| crystal | symmetry | case | theory | remark | result | measured |
|---|---|---|---|---|---|---|
| the gas-phase reaction SiH2Br2 + NH3 → SiH2Br(NH2) + HBr | - | - | PBE0-D3(BJ) | - | ΔH_rxn at 298 K 27.2 kJ/mol; ΔS of reaction at T = 298 K and p = 1 bar 2 J/(mol K) | - |
| ZrNiSi | Pnma | r2SCAN structure, axes b < a < c | r²SCAN | - | specific Sharvin conductance, (001) plane 0.0828 ×10¹⁵ S/m²; specific Sharvin conductance, (100) plane 0.0635 ×10¹⁵ S/m²; specific Sharvin conductance, (010) plane 0.0926 ×10¹⁵ S/m²; specific Sharvin conductance, (110) plane 0.0881 ×10¹⁵ S/m²; specific Sharvin conductance, (101) plane 0.0773 ×10¹⁵ S/m²; specific Sharvin conductance, (011) plane 0.0915 ×10¹⁵ S/m² | - |
| beta-strontium disilicide | - | - | r²SCAN | - | a-axis length 4.448 angstrom; unit-cell parameter c 13.817 angstrom | a = 4.438, c = 13.83 Å (α-ThSi2 type) |
| SiOCH model surface of methylated a-SiO2 (2.8 Si-CH3/nm², 1.4 OH/nm²) | - | reaction OH* + imidazole → N2C3H3* + H2O, 1.45 nm² cell, gas at 10 Pa | transition-state theory on HSE06-D3(BJ)//r2SCAN+rVV10 | r2SCAN+rVV10 missed its lab check on sticking probabilities; one patch of a glass that a learned potential made; the slab may have a lower form | log10 of the site-normalized net reaction rate in s⁻¹ at 150 °C, with competing channels neglected -16.1; log10 of the site-normalized net reaction rate in s⁻¹ at 250 °C, with competing channels neglected -13.1; log10 of the site-normalized net reaction rate in s⁻¹ at 350 °C, with competing channels neglected -11.0; log10 of the site-normalized net reaction rate in s⁻¹ at 450 °C, with competing channels neglected -9.5 | - |
| titanium aluminide | P4/mmm | H trapped at a vacancy of Ti, H next to 3 Ti and 2 Al | r²SCAN | run without spin, though r2SCAN would give the crystal moments | energy quantum of the softest of the three localised hydrogen vibrations with the host held fixed 54 meV; H LVM energy (middle of 3 modes, fixed host) 129 meV; highest vibrational mode energy ħω of H (host atoms fixed) 162 meV | - |
| amorphous indium gallium zinc oxide with an atomic ratio of In:Ga:Zn = 5:1:6 | - | In atom (bonded to 5 O at 2.08 to 2.24 Å), defect-free, quenched sample 1 | HSE06 on r2SCAN geometries | such values missed their lab check, which had only other elements; a learned potential made the glass | QCC C_Q for In-115 -169 MHz | - |
| bare amorphous Al2O3 surface | - | MoCl5 adsorbed, 1.11 nm² cell | optB88-vdW//r2SCAN+rVV10 | not checked against measurements; one patch of a glass that a learned potential made; the adsorbed molecule has a nearly broken bond | adsorption energy of the intact molecule, negative when bound -2.72 eV | - |
| 180° domain wall on the (010) plane of Pca2_1 Hf0.5Zr0.5O2 | - | with the tetragonal pattern reversed and the polar layers shifted by half a cell, cations ordered in planes that alternate along c, at +2% biaxial strain across the polar axis | r²SCAN | not checked against measurements; the cell's two walls differ | wall energy 333.8 mJ/m²; barrier to translate the whole wall by one step with each O remaining in its original cation tetrahedron 167.6 mJ/m² | - |
| bond scission of adsorbed CH3CH that gives CH2CH* and H* on molybdenum (110) | - | - | rev-vdW-DF2 | this method missed its lab check | E_a from the adsorbed reactant 0.21 eV | - |
| gas-phase reaction TaCl3(NH2)2 → TaCl2(NH2)2 + Cl | - | - | a collision-limit estimate on CCSD(T)//PBE0-D3(BJ) | not checked against measurements | log10(k∞,max/s⁻¹) at 200 °C -25.5; log10(k∞,max/s⁻¹) at 300 °C -18.0; log10(k∞,max/s⁻¹) at 400 °C -12.8 | - |
| β-Si3N4 | P63/m | B on Si's site next to interstitial H, net spin 1 μB at charge -1 and 0 μB at charge -2, in a metastable form at charge -1 | DD-r2SCAN | it has rearranged away from the named sites; one charge is never the lowest (negative U); the pair isn't bound at some charges | (−/2−) double acceptor level above the valence band 2.79 eV; (−/2−) double acceptor level below the conduction band 4.16 eV | - |
| the reaction NH2* + O* → NH* + OH* on Si-terminated PtSi(011) (axes b < a < c) | - | - | optB88-vdW//rev-vdW-DF2 | not checked against measurements; the surface itself rearranges | ΔE of reaction with adsorbates at infinite separation 0.35 eV | - |
| TiN(100) (clean surface) | - | N atom (bonded to 2 C and Ta; N-C 1.44 Å, N-Ta 2.06 Å) of intact adsorbed Ta(NMe2)5, coverage 0.86 per nm² | PBEsol ΔSCF on r2SCAN+rVV10 geometries | its lab check passed, but had no case like this; the hole is probably overscreened in this small cell; a charge-transfer final state, so the main line may lie higher | N 1s binding energy (referenced to the Fermi level, calibrated to one measured line) 398.49 eV; N 1s core-level shift with respect to the substrate line 1.05 eV | - |
| Sc3P | Pnma | r2SCAN structure, axes c < a < b | LAK + Boltzmann transport with a constant mean free path | not checked against measurements | [ρ(B) − ρ(0)]/ρ(0) (orbital, B ⊥ J, mean of three axes, Bλ = 100 T nm) 4.3 %; [ρ(B) − ρ(0)]/ρ(0) (orbital, B ⊥ J, mean of three axes, Bλ = 1000 T nm) 110 %; orbital LMR at B × MFP = 100 T nm (mean of three axes) 1.6 %; orbital LMR at B × MFP = 1000 T nm (mean of three axes) 20 % | - |
| gas-phase reaction BH2(NHtBu) → BH2 + NHtBu | - | - | PBE0-D3(BJ) | not checked against measurements | bond dissociation enthalpy (BDE) at 298 K 561.7 kJ/mol; ΔS of reaction at T = 298 K and p = 1 bar 179 J/(mol K) | - |
| ruthenium aluminide | Pm-3m | Cu on Al's site at the antiphase boundary on (112), with a shift of 1/2[11-1], after sliding sideways from the ideal structure | RPBE on r2SCAN geometries | not checked against measurements | segregation energy at the site closest to the fault plane (negative = bound) -0.719 eV | - |
| aluminum nitride | - | O_N, charge +1, atom: N with 4 Al at 1.87 to 1.91 Å, 3.1 Å from the defect | HSE06 ΔSCF on r2SCAN geometries | such values missed their lab check | change in nitrogen 1s binding energy from its perfect-crystal value 0.61 eV | - |
| 180° domain wall on the (010) plane of Pca2_1 HfO2 | - | with the tetragonal pattern reversed and the polar layers shifted by half a cell, strained across the polar axis by 0% along a and +1.5% along b | r2SCAN+rVV10 | - | mean bond distance around Hf atoms in the domain interior 2.150 angstrom; average bond length of Hf at the domain wall 2.150 angstrom; average Hf bond length at the saddle point of domain-wall motion 2.153 angstrom | - |
| amorphous In-Ga-Zn oxide (In:Ga:Zn = 1:3:2) | - | O atom (bonded to 1 In and 2 Ga; 1.54 Å from the defect) at interstitial H (charge +1; as a hydroxyl; nearest metals Zn at 2.5 Å, In at 2.5 Å, Ga at 2.5 Å, Zn at 2.6 Å and In at 2.7 Å) | r²SCAN | such values missed their lab check; a learned potential made the glass | C_Q(¹⁷O) 3.47 MHz; η (EFG) 0.52 | - |
| gas-phase dissociation MoF5(NHMe)⁻ → MoF4(NHMe)⁻ + F | - | - | ωB97M-V//ωB97X-D3(BJ) | not checked against measurements | dissociation energy D_0 4.21 eV | - |
| regular network O atom close to the interface of amorphous Al2O3 on amorphous InGaZn4O7 | - | 6.4 Å into the amorphous InGaZn4O7 from interface 1, total charge +1, reaction: O-H → H on another O, sought towards the channel's middle | HISS | one path at one site in one model; not checked against measurements | E_a,fwd 0.60 eV | - |
| Ru(0001), with a quarter layer of O in hcp hollows (2×2) | - | surface Ru atom (bonded to H, O and 9 Ru; 1.1 Å below the adsorbate-free surface's top heavy atom) beside the adsorbed product of the step H2O → OH* + H* (H2O dissociates at a bond to H), coverage 0.99 per nm² | PBEsol ΔSCF on r2SCAN+rVV10 geometries | the product may have lower forms | Ru 3d5/2 binding energy (referenced to the Fermi level, calibrated to one measured line) 280.04 eV; Ru 3d5/2 core-level shift with respect to the substrate line 0.04 eV | - |
| silicon (space group Fd-3m) substitutionally doped with antimony to 7.7×10²⁰ atoms/cm³ (1.56 atomic percent) | - | periodic array of neutral dopants, at the undoped r2SCAN lattice, no spin-orbit coupling | LAK on r2SCAN geometries | not checked against measurements | theoretical band gap E_g of the undoped host 1.137 eV | - |
| A-lanthanum(III) oxide | - | Er_La | DD-RSH-CAM | - | d_min(Er–O), q = +2 2.17 angstrom; Er displacement from the ideal lattice site, charge state +2 0.34 angstrom; d_min(Er–O), q = 0 2.23 angstrom; Er displacement from the ideal lattice site, charge state 0 0.11 angstrom; d_min(Er–O), q = -1 2.21 angstrom; Er displacement from the ideal lattice site, charge state -1 0.10 angstrom | - |
| non-crystalline InGaZnO4 | - | O atom (neighbours Ga at 1.93 Å (which has 5 O), Zn at 2.15 Å (4 O), In at 2.23 Å (6 O), In at 2.23 Å (4 O); 2.47 Å from the defect) at an O vacancy (charge +2; the missing O was bonded to 1 In, 1 Ga and 1 Zn; nearest metals Ga at 2.1 Å, Zn at 2.1 Å, In at 2.5 Å, Ga at 3.0 Å and Zn at 3.4 Å) | HSE06 on r2SCAN geometries | such values missed their lab check; a learned potential made the glass | C_Q(¹⁷O) 3.04 MHz; η (EFG) 0.38 | - |
| silicon | - | Zn_Si-Zn_Si, charge +1, spin 1/2, about C2h symmetry, nucleus: Si with 4 Si at 2.35 to 2.36 Å, 5.9 Å from the atom with the most spin, mean of 4 alike | HSE | probably depends on the cell's size; sensitive to the k-mesh; rough, as it's sensitive to the k-mesh; the isotropic part lacks core polarization | ²⁹Si HFC A_xx (principal value of smallest magnitude) 0.08 MHz; ²⁹Si principal hyperfine coupling constant (intermediate in magnitude) 0.28 MHz; silicon-29 hyperfine interaction along the principal axis of strongest coupling -3.64 MHz | - |
| amorphous silicon oxyfluoride (SiOF) whose F atomic fraction is 7% (represented by Si36F8O68) | - | reaction Si-O + HF → Si-F + H-O of one molecule with one Si-O bond, at one 1.63 Å bond picked for a low product, with the attacked Si bonded to 4 O, and the leaving O to 2 Si at an angle of 123° to the bond, in the product | r2SCAN+rVV10 | the glass is a bond-switching model | Bader charge on the attacked Si atom 3.28 e; Bader charge on the leaving O atom -1.48 e; partial charge (Bader) on the molecule's F -0.84 e; Bader charge of the transferred hydrogen 0.67 e | - |
| initially bare MgO(100), after replacing 0.7 O per nm² by 2 Br each | - | 1.41 nm² cell | r2SCAN+rVV10 | from a provisional projection | average Mg-O back-bond ICOHP before surface modification (bonds that stay intact, surface Mg that receives 1 added Br) -1.36 eV; mean ICOHP of remaining magnesium–oxygen back bonds after the modification at surface Mg attached to 1 added Br -1.37 eV | - |
| the gas-phase reaction Zr(NMe2)3(OEt) → Zr(NMe2)2(OEt) + NMe2 | - | - | PBE0-D3(BJ) | not checked against measurements | bond dissociation enthalpy (BDE) at 298 K 349.0 kJ/mol; ΔS of reaction at T = 298 K and p = 1 bar 180 J/(mol K) | - |
| gaseous C5Me5H⁺ | - | doublet, cation of: pentamethylcyclopentadiene | ωB97X-D3(BJ) | - | highest spin population of a single CH3 unit from Hirshfeld analysis 0.07; lowest Hirshfeld spin population on one C atom that bears no H 0.08; highest Hirshfeld spin population on one C atom that bears no H 0.31; Hirshfeld spin population on the CH group 0.04 | - |
| elementary step SiH3SiH2SiH2(ad) → SiH3SiH2(ad) + SiH2(ad) on TiSi(210) terminated by Si atoms (axis order b < c < a) | - | - | harmonic transition-state theory on optB88-vdW//rev-vdW-DF2 | the same calculation in rev-vdW-DF2 missed its lab check on barriers; an adsorbate has partly split | log10 k_f(200 °C) in s⁻¹ 5.9; log10 k_f(300 °C) in s⁻¹ 7.3; log10 k_f(400 °C) in s⁻¹ 8.2 | - |
| gas-phase reaction ScI → Sc + I | - | - | a collision-limit estimate on PBE0-D3(BJ) | not checked against measurements; a ground state's spin is unsure | log10(k∞,max/s⁻¹) at 200 °C -18.5; log10(k∞,max/s⁻¹) at 300 °C -12.6; log10(k∞,max/s⁻¹) at 400 °C -8.5 | - |